With r2SCAN with a full core hole, we obtain for an O atom (neighbours Ga at 1.83 Å (which has 4 O), Ga at 1.93 Å (5 O), Ga at 1.99 Å (5 O); 2.71 Å from the defect) at an O vacancy (charge +2; the missing O was bonded to 1 In and 2 Ga; nearest metals In at 2.0 Å, Ga at 2.7 Å, Ga at 3.0 Å, Ga at 3.2 Å and Ga at 3.7 Å) in low-density amorphous structure of InGaZnO4 at 4.75 grams per cubic centimetre (remark: such values missed their lab check; a learned potential made the glass; includes a lasting rearrangement of the glass) a change in oxygen K-edge X-ray absorption onset energy from that of the same atom without the defect of -0.64 eV and a change in oxygen K-edge X-ray absorption centroid energy from that of the same atom without the defect of 0.14 eV. With r2SCAN with a full core hole, we obtain for an O atom (of a hydroxyl; neighbours Ga at 2.04 Å (which has 5 O), Zn at 2.17 Å (6 O), In at 2.36 Å (5 O); H at 0.972 Å; 0.97 Å from the defect) at interstitial H (charge +1; as a hydroxyl; nearest metals Ga at 2.5 Å, In at 2.5 Å, Ga at 2.8 Å, Zn at 2.9 Å and In at 2.9 Å) in amorphous In-Ga-Zn oxide (In:Ga:Zn = 2:1:3) (remark: such values missed their lab check; a learned potential made the glass) a change in oxygen K-edge X-ray absorption onset energy from that of the same atom without the defect of 1.77 eV and a change in oxygen K-edge X-ray absorption centroid energy from that of the same atom without the defect of 0.75 eV. Calculations on a hydroxyl's O at interstitial H (charge +1) in non-crystalline In–Ga–Zn oxide with [In]:[Ga]:[Zn] = 1:3:6 with r2SCAN with a full core hole (remark: such values missed their lab check; a learned potential made the glass; some sites aren't minima in HSE06; some sites include a lasting rearrangement of the glass) yield a shift in the O K-edge absorption threshold from that of the same atom with no defect, average of 31 sites of 1.79 eV, an O K-edge XANES onset shift vs. the same atom without the defect (min of 31 sites) of 0.83 eV, an O K-edge XANES onset shift vs. the same atom without the defect (max of 31 sites) of 2.34 eV, a spread (1 s.d.) of the X-ray absorption onset shift at the oxygen K edge among 31 sites of 0.37 eV, an O K-edge XANES onset energy shift with respect to the same atom in the defect-free host, averaged over the 7 sites where the absorber is bonded to 1 Ga and 1 Zn of 1.64 eV and an O K-edge XANES onset energy shift with respect to the same atom in the defect-free host, averaged over the 3 sites where the absorber is bonded to 1 Ga and 2 Zn of 1.79 eV.